DFT results

[r2SCAN ΔSCF on r2SCAN+rVV10 geometries] α-cristobalite SiO₂(101) surface with 4.9 single silanol groups per nm², V atom (in C6H18N3V; bonded to 3 N, and to O of the surface) of the adsorbed product of the step O-H* + V(NMe2)4 → O-V(NMe2)3* + HNMe2, coverage 0.61 per nm² (remark: its lab check passed, but had no case like this; its calibration, in a metal, may not carry over; the product may have lower forms; about the mean of a spin-split line; less sure for a transition metal in a compound): V 2p3/2 binding energy (referenced to the vacuum level of the adsorbate-free surface, calibrated to one measured line) = 520.11 eV